Simulation summary

CoNa₄TeO₆ [P2/c, no. 13] by r²SCAN+U → isochoric specific heat at 298 K 0.638 J/(g K)
SmPtAl [Pnma] by DFT-r2SCAN → phonon-limited resistivity at 300 K 53.0 μΩ cm
SnSrOTe [Pnma, no. 62] by HSE06 + SOC → undoped Seebeck coefficient (a, 900 K) -317 μV/K, undoped Seebeck coefficient (b, 900 K) 233 μV/K, undoped Seebeck coefficient (c, 900 K) 436 μV/K
C40 tantalum disilicide by DFT-r2SCAN → percent change of axes for 1 percent of volume (a) 0.37, percent change of axes for 1 percent of volume (c) 0.26
BeHgS₂ [Pna2₁, no. 33] by DFT-r2SCAN (remark: without LO-TO splitting) → highest zone-center phonon frequency 553 cm-1
CuCaO₂ [Cmmm, no. 65], at T = 600 K by DFT-r2SCAN → lattice thermal conductivity (a) 3.4 W/(m K), lattice thermal conductivity (b) 3.8 W/(m K), lattice thermal conductivity (c) 3.3 W/(m K)
AgBS₂ [P2₁, no. 4] by DFT-r2SCAN (remark: signs depend on the cell's orientation) → second-harmonic coefficient (d23) 47.4 pm/V, second-harmonic coefficient (d22) -11.1 pm/V, second-harmonic coefficient (d16) 6.83 pm/V, second-harmonic coefficient (d14) 0.68 pm/V
Sc4Ru7Ge6 [Im-3m] by DFT-r2SCAN → phonon energy below which half of the resistivity at 77 K lies 16 meV